Computed values

Compound; Symmetry; Case; Functional; Result
ruthenium(III) oxide; C2/m, No. 12; fixed V2O3 cell; r2SCAN; "mean nearest-neighbour distance 1.918 Å; ⟨dNN⟩ (Ru site, 6-fold coordination) 2.016 Å"
O8 Si3 Ti1; P2/m, No. 10; biaxial ε∥ = +1%, (001) plane; rigid-ion Morse (force field); cell volume per atom 8.9 Å³/atom